Calculations on AlPtZr in P-62m (r2SCAN structure) with r²SCAN with spin–orbit coupling + Boltzmann transport with a constant mean free path (remark: the same calculation in r2SCAN missed its lab check; so anisotropic that a polycrystal's value can lie far from the mean) yield a 1/(e·abs(mean RH)) at 295 K of 0.905 ×10²² cm⁻³ and a Hall mobility μH at 295 K per nanometer of mean free path of 3.67 cm2/V·s.

With HSE06 + Boltzmann transport with a constant mean free path, we obtain for D024 Pt3Zr (r2SCAN structure) (remark: the same calculation in r2SCAN missed its lab check; so anisotropic that a polycrystal's value can lie far from the mean) a 1/(e·abs(mean RH)) at 295 K of 1.25 ×10²² cm⁻³ and a Hall mobility μH at 295 K per nanometer of mean free path of 0.790 cm2/V·s.

With r²SCAN + Boltzmann transport with a constant mean free path, we obtain for Ca3Au in Pnma (r2SCAN structure, axes c < a < b) (remark: this method missed its lab check; the bands' parts of the mean Hall coefficient nearly cancel, so unequal scattering could change even its sign) a 1/(e·abs(mean RH)) at 295 K of 4.11 ×10²² cm⁻³ and a Hall mobility μH at 295 K per nanometer of mean free path of 0.699 cm2/V·s.

With r²SCAN + Boltzmann transport with a constant mean free path, we obtain for B4VY in Pbam (r2SCAN structure, axes c < a < b) (remark: this method missed its lab check; the bands' parts of the mean Hall coefficient nearly cancel, so unequal scattering could change even its sign; so anisotropic that a polycrystal's value can lie far from the mean) a 1/(e·abs(mean RH)) at 295 K of 0.680 ×10²² cm⁻³ and a Hall mobility μH at 295 K per nanometer of mean free path of 2.13 cm2/V·s.

Calculations on Al2LiPd in Fm-3m (r2SCAN structure) with PBEsol + Boltzmann transport with a constant mean free path (remark: the same calculation in r2SCAN missed its lab check) yield a 1/(e·abs(mean RH)) at 295 K of 2.75 ×10²² cm⁻³ and a Hall mobility μH at 295 K per nanometer of mean free path of 2.11 cm2/V·s.

With PBEsol + Boltzmann transport with a constant mean free path, we obtain for Os4Al13 in C2/m (r2SCAN structure, axes b < c < a) (remark: the same calculation in r2SCAN missed its lab check; so anisotropic that a polycrystal's value can lie far from the mean) a 1/(e·abs(mean RH)) at 295 K of 0.754 ×10²² cm⁻³ and a Hall mobility μH at 295 K per nanometer of mean free path of 3.42 cm2/V·s.

With r²SCAN + Boltzmann transport with a constant mean free path, we obtain for ordered Mg0.5Zn0.5Ag in Fm-3m (r2SCAN structure) (remark: this method missed its lab check) a 1/(e·abs(mean RH)) at 295 K of 11.2 ×10²² cm⁻³ and a Hall mobility μH at 295 K per nanometer of mean free path of 0.632 cm2/V·s.

Calculations on CaCd2 in P63/mmc (r2SCAN structure) with r²SCAN with spin–orbit coupling + Boltzmann transport with a constant mean free path (remark: the same calculation in r2SCAN missed its lab check) yield a 1/(e·abs(mean RH)) at 295 K of 0.730 ×10²² cm⁻³ and a Hall mobility μH at 295 K per nanometer of mean free path of 4.54 cm2/V·s.